DFT results

At the GW (G0W0@PBE) level, hexagonal sodium thallium oxide NaTlO in P6₃mc, no. 186 (+1% (0001) biaxial strain) shows a calculated Eg^dir of 2.079 eV.